According to TPSS, Nb2CrSi6 in C222, No. 21 (remark: doubtful: it includes the strain energy of another functional's geometry) has a formation energy per atom of -0.50 eV/atom.